When NbCuZnGa (Pmmm) is calculated with r2SCAN, the reflectance (450 nm) is 43 %, the reflectance (550 nm) is 41 %, the reflectance (633 nm) is 40 % and the reflectance (650 nm) is 40 %.
When CaLaSn (P4/nmm) is calculated with r2SCAN, the reflectance (450 nm) is 52 %, the reflectance (550 nm) is 44 %, the reflectance (633 nm) is 45 % and the reflectance (650 nm) is 45 %.
We ran r2SCAN on La2RhAu3Sn4 (P-4m2) and found that its reflectance (450 nm) is 47 %, its reflectance (550 nm) is 55 %, its reflectance (633 nm) is 54 % and its reflectance (650 nm) is 54 %.
We ran r2SCAN on YAg2Zn10 (Fmmm) and found that its reflectance (450 nm) is 63 %, its reflectance (550 nm) is 62 %, its reflectance (633 nm) is 63 % and its reflectance (650 nm) is 65 %.
We ran r2SCAN on SnNb3S6 (P63/mcm) and found that its reflectance (450 nm) is 38 %, its reflectance (550 nm) is 38 %, its reflectance (633 nm) is 39 % and its reflectance (650 nm) is 38 %.
We ran r2SCAN on SrIn3Ga (I4mm) and found that its reflectance (450 nm) is 65 %, its reflectance (550 nm) is 62 %, its reflectance (633 nm) is 60 % and its reflectance (650 nm) is 60 %.
We ran r2SCAN on Hf2V2GeSi (P4mm) and found that its reflectance (450 nm) is 53 %, its reflectance (550 nm) is 55 %, its reflectance (633 nm) is 56 % and its reflectance (650 nm) is 56 %.
We ran r2SCAN on Sc2IrAgC (P4/mmm) and found that its reflectance (450 nm) is 39 %, its reflectance (550 nm) is 50 %, its reflectance (633 nm) is 49 % and its reflectance (650 nm) is 49 %.